First-principles data

formula; space group; case; functional; H vacancy migration barrier from a machine-learned potential [eV]
CsTi2Bi2H; P4/mmm; ion: H, by: vacancy; the learned potential PET-MAD (on structures that it relaxed and DFT didn't); 1.85